the pre-reaction complex of the gas-phase ligand exchange MoI$_4$ + SiH$_2$Cl$_2$ → MoClI$_3$ + SiH$_2$ClI (triplet) was studied in PW6B95-D3(BJ)//ωB97X-D3(BJ) (remark: not checked against measurements), where its enthalpy at 298 K relative to the separated reactants equals -16.3 kJ/mol. Within r2SCAN-D4/SMD//B3LYP-D4, the aqueous cleavage of the Ga-P bond of Ga(OH)2(H2O)-PH2 (a cluster model of GaP) by OH⁻ (1 further explicit water, etchant at 1 mol/L, hydrolysis) (remark: this method missed its lab check; the change with temperature is unreliable; the metal has fewer neighbors than in many solids, so may react far more easily than its film; the metal may hold too few waters; with so few waters the separated reactants lie too high, so the etchant seems too reactive; ωB97M-V's barriers on metals are below measured ones) is found to have a log10 of the Eyring rate per bond in s⁻¹ (80 °C, 1 mol/L of etchant) of -1.8. Within DD-PBE0 on r2SCAN geometries, Li interstitial in hydrogenated amorphous silicon carbonitride (a-SiCN:H, 21 at.% H) (charge 0, mean over cells) (remark: not checked against measurements; the glass is a bond-switching model; charge or spin leaves the guest in some cells; the guest binds to a flaw of the glass in some cells) is found to have a barrier to migrate 10 Å from its lowest site of 1.29 eV. Random substitution of aluminum by molybdenum in Mo$_3$Al [Pm$\bar{3}$n, no. 223] (6.2 per 100 lattice sites, or 25% of the Al sites) was studied in LDA on PBEsol geometries, where its density of states at the Fermi level equals 0.55 states/(eV atom).